Crystal & Space group & Method & Total energy with respect to the Pm-3m structure [meV atom⁻¹] \\
\hline
strontium zirconium trioxide & Imma & LDA & -58.84 \\